Calculated properties

compound  space group  system  method  remark  result
Mn$_{2}$CoMg  F$\bar{4}$3m  -  PBEsol+DMFT  not the ground state  largest persistent d-electron local moment in the paramagnet 3.195 Bohr magnetons; maximum instantaneous local moment of a d shell 3.430 Bohr magnetons
B2 FeRh  Pm$\bar{3}$m  -  PBEsol+DMFT  -  largest persistent d-electron local moment in the paramagnet 2.770 Bohr magnetons; maximum instantaneous local moment of a d shell 2.946 Bohr magnetons
ZnNi$_{5}$  P$\bar{6}$2m  constrained to the MgNi$_{5}$ lattice  PBEsol+DMFT  -  largest persistent d-electron local moment in the paramagnet 0.285 Bohr magnetons; maximum instantaneous local moment of a d shell 1.017 Bohr magnetons; quasiparticle mass enhancement 2.258
CoFe$_{8}$Pt$_{3}$  P2/m  -  PBEsol+DMFT  -  largest persistent d-electron local moment in the paramagnet 2.115 Bohr magnetons; maximum instantaneous local moment of a d shell 2.552 Bohr magnetons
Cu2CoS3  Pmmn  +1% uniaxial strain along [001]  PBEsol+DMFT  -  largest persistent d-electron local moment in the paramagnet 0.267 Bohr magnetons; maximum instantaneous local moment of a d shell 1.531 Bohr magnetons; quasiparticle mass enhancement 1.260
Hf$_{3}$FeIr$_{2}$  P4/mmm  -  PBEsol+DMFT  -  largest persistent d-electron local moment in the paramagnet 0.949 Bohr magnetons; maximum instantaneous local moment of a d shell 1.848 Bohr magnetons; quasiparticle mass enhancement 1.858
V$_{2}$Sn$_{3}$S$_{2}$Se$_{8}$  P3m1  constrained to the Ta$_{2}$Sn$_{3}$S$_{2}$Se$_{8}$ lattice  PBEsol+DMFT  -  largest persistent d-electron local moment in the paramagnet 1.232 Bohr magnetons; maximum instantaneous local moment of a d shell 2.040 Bohr magnetons; quasiparticle mass enhancement 2.092
ordered W$_{0.25}$Mo$_{0.75}$S$_{0.5}$Se$_{1.5}$  P3m1  -  PBEsol+DMFT  -  largest persistent d-electron local moment in the paramagnet 0.069 Bohr magnetons; maximum instantaneous local moment of a d shell 1.753 Bohr magnetons
Cr3Hf2Ta3C8  P2/m  +1.5% uniaxial strain along [001]  PBEsol+DMFT  -  largest persistent d-electron local moment in the paramagnet 1.341 Bohr magnetons; maximum instantaneous local moment of a d shell 2.256 Bohr magnetons; quasiparticle mass enhancement 2.456
Sc$_{3}$CoAg$_{2}$  P4/mmm  -  PBEsol+DMFT  -  largest persistent d-electron local moment in the paramagnet 0.345 Bohr magnetons; maximum instantaneous local moment of a d shell 1.460 Bohr magnetons; quasiparticle mass enhancement 1.213
Ni$_{7}$Cu$_{2}$  P$\bar{3}$1m  4 GPa  PBEsol+DMFT  -  largest persistent d-electron local moment in the paramagnet 0.308 Bohr magnetons; maximum instantaneous local moment of a d shell 1.023 Bohr magnetons; quasiparticle mass enhancement 2.158
Co$_{2}$NiAl  Fm$\bar{3}$m  +0.8% uniaxial strain parallel to [111]  PBEsol+DMFT  -  largest persistent d-electron local moment in the paramagnet 0.564 Bohr magnetons; maximum instantaneous local moment of a d shell 1.467 Bohr magnetons; quasiparticle mass enhancement 1.994
HfTaV$_{2}$C$_{4}$  C2/m  +3% uniaxial strain parallel to [100]  PBEsol+DMFT  -  largest persistent d-electron local moment in the paramagnet 0.171 Bohr magnetons; maximum instantaneous local moment of a d shell 1.749 Bohr magnetons; quasiparticle mass enhancement 1.184
Sr3MgFe2O9  P3m1  -  PBEsol+DMFT  -  largest persistent d-electron local moment in the paramagnet 2.854 Bohr magnetons; maximum instantaneous local moment of a d shell 3.122 Bohr magnetons
ScMnAu$_{2}$  P4/mmm  constrained to the ScMnPt$_{2}$ lattice  PBEsol+DMFT  -  largest persistent d-electron local moment in the paramagnet 3.067 Bohr magnetons; maximum instantaneous local moment of a d shell 3.304 Bohr magnetons
NbIr$_{3}$Al$_{2}$  P4/mmm  -  PBEsol+DMFT  -  largest persistent d-electron local moment in the paramagnet 0.087 Bohr magnetons; maximum instantaneous local moment of a d shell 1.710 Bohr magnetons; quasiparticle mass enhancement 1.052
WNiCoCu  F$\bar{4}$3m  constrained to the WRhCoCu lattice  PBEsol+DMFT  -  largest persistent d-electron local moment in the paramagnet 0.629 Bohr magnetons; maximum instantaneous local moment of a d shell 1.550 Bohr magnetons; quasiparticle mass enhancement 1.665
MnGe$_{2}$SeTe$_{2}$  I4/mmm  -  PBEsol+DMFT  not the ground state  largest persistent d-electron local moment in the paramagnet 4.835 Bohr magnetons; maximum instantaneous local moment of a d shell 4.852 Bohr magnetons
Mn$_{2}$Fe$_{3}$Ni$_{5}$  P4/mmm  -  PBEsol+DMFT  -  largest persistent d-electron local moment in the paramagnet 2.345 Bohr magnetons; maximum instantaneous local moment of a d shell 2.881 Bohr magnetons
PtCoNi$_{2}$Al$_{4}$  Amm2  -  PBEsol+DMFT  -  largest persistent d-electron local moment in the paramagnet 0.301 Bohr magnetons; maximum instantaneous local moment of a d shell 1.335 Bohr magnetons; quasiparticle mass enhancement 1.323
Fe$_{7}$Al  I4/mmm  +2.4% equibiaxial strain in (001)  PBEsol+DMFT  -  largest persistent d-electron local moment in the paramagnet 2.194 Bohr magnetons; maximum instantaneous local moment of a d shell 2.536 Bohr magnetons
Pd$_{2}$Pt$_{3}$Ni$_{2}$  I4mm  -  PBEsol+DMFT  -  largest persistent d-electron local moment in the paramagnet 0.527 Bohr magnetons; maximum instantaneous local moment of a d shell 1.064 Bohr magnetons; quasiparticle mass enhancement 1.592
Sr$_{2}$Cu$_{2}$O$_{5}$  Pbam  -2% uniaxial strain parallel to [001]  PBEsol+DMFT  -  largest persistent d-electron local moment in the paramagnet 0.011 Bohr magnetons; maximum instantaneous local moment of a d shell 0.861 Bohr magnetons; quasiparticle mass enhancement 1.151
Ta$_{2}$MnCuPt$_{12}$  I4/mmm  +0.5% equibiaxial strain in (001)  PBEsol+DMFT  -  largest persistent d-electron local moment in the paramagnet 4.068 Bohr magnetons; maximum instantaneous local moment of a d shell 4.151 Bohr magnetons